Calculated properties

| crystal | space group | method | theoretical band gap [eV] |
|---|---|---|---|
| TiRuPtAl | P4mm | r2SCAN | 0.00 |